## Nb4Ni intermetallic in Fmmm
DFT-PBEsol results
DOS within ~0.2 eV of E_F: 0.984 states/eV per atom
polycrystalline shear modulus in the Voigt-Reuss-Hill approximation: 58.05 GPa
Young's modulus E in the Hill approximation: 158.0 GPa
Poisson's ratio (Hill): 0.361
longitudinal wave velocity of the polycrystalline aggregate: 5.477 km s⁻¹
S-wave velocity of the polycrystalline material: 2.554 km s⁻¹

## Mg2Hf2AsP3 in Pm, at 6 GPa
MN12-L results
DOS within ~0.2 eV of E_F: 0.126 states/eV per atom

## MgScCu in P-62m, on the lattice of MgScRh
optB86b-vdW results
DOS within ~0.2 eV of E_F: 0.970 states/eV per atom

## ZrVSe2Te2 in P3m1
r²SCAN+rVV10+SOC results
DOS within ~0.2 eV of E_F: 0.494 states/eV per atom
maximum local spin moment: 1.620 Bohr magnetons
maximum absolute local orbital moment: 0.051 Bohr magnetons

## HfPtPd2 intermetallic in P4/mmm
DFT-PBEsol results
DOS within ~0.2 eV of E_F: 0.192 states/eV per atom
mean Fermi velocity ⟨v_F⟩: 3.337 10⁵ m/s
polycrystalline shear modulus in the Voigt-Reuss-Hill approximation: 106.9 GPa
Young's modulus E in the Hill approximation: 276.4 GPa
single-crystal elastic constant C11: 335.1 GPa
single-crystal elastic constant C12: 176.2 GPa

## MoRh2 in Immm
DFT-PBEsol results
DOS within ~0.2 eV of E_F: 1.070 states/eV per atom
mean Fermi velocity ⟨v_F⟩: 3.871 10⁵ m/s
polycrystalline shear modulus in the Voigt-Reuss-Hill approximation: 138.6 GPa
Young's modulus E in the Hill approximation: 359.8 GPa
ħω_p (directional average): 6.620 eV
direction-averaged resistivity scaling figure of merit (ρ_0λ): 5.855 10⁻¹⁶ Ω m²

## MgZr3P (magnesium zirconium phosphide) in Pm-3m
DFT (LDA) results
DOS within ~0.2 eV of E_F: 0.664 states/eV per atom
polycrystalline shear modulus in the Voigt-Reuss-Hill approximation: 54.69 GPa
Young's modulus E in the Hill approximation: 139.8 GPa
single-crystal elastic constant C11: 258.5 GPa
single-crystal elastic constant C12: 28.14 GPa
single-crystal elastic constant C44: 31.50 GPa

## Ru2Si (ruthenium silicide) in Fm-3m
PBEsol+SOC results
DOS within ~0.2 eV of E_F: 1.096 states/eV per atom